Simulation summary

formula  space group  case  theory  remark  result
one chlorine atom incorporated on the zirconium sublattice of ZrSi2 at 4.6 Å below the silicon-terminated (021) face  -  axes c < a < b, Cl relaxes off the site  rev-vdW-DF2  -  height of Cl above the clean surface's top atoms -3.83 Å; displacement of Cl from the lattice site 1.02 Å; distance from Cl to the nearest Si 2.42 Å; Bader charge of Cl -0.75 e; largest displacement of a host atom 0.95 Å
Si-O bond breaking by H2O2(aq), without O-O scission, in SiO2 modeled as a Si(OSiH3)(OH)2-OSiH3 cluster  -  associative attack at 1 molar etchant, with 3 more water molecules included explicitly  ωB97M-V/SMD//B3LYP-D4  this method missed its lab check  Gibbs energy of the product complex relative to the separated reactants (25 °C) 50.3 kJ/mol
[As(C6H4O2)(OH)4]⁻ anion in water  -  octahedral, singlet, ligand bound by 2 phenolic O; ligand, in any protonation state: catecholate  B3LYP-D4/C-PCM with no outer waters  -  highest harmonic wavenumber 3788 cm-1
wurtzite ZnO  P63mc  Ga on Zn's site, in its lowest form at each charge  HSE06 hybrid DFT  not checked against measurements  change in formation energy at a hydrostatic volume change of -1.5% (charge +1, Fermi level at the valence band top) 12 meV; change in formation energy at a hydrostatic volume change of +1.5% (charge +1, Fermi level at the valence band top) -12 meV; change in formation energy at -2% biaxial strain in the (001) plane (charge +1, Fermi level at the valence band top) 50 meV; change in formation energy at +2% biaxial strain in the (001) plane (charge +1, Fermi level at the valence band top) -44 meV; change in formation energy at -1% strain under uniaxial stress along [100] (charge +1, Fermi level at the valence band top) 24 meV; change in formation energy at +1% strain under uniaxial stress along [100] (charge +1, Fermi level at the valence band top) 10 meV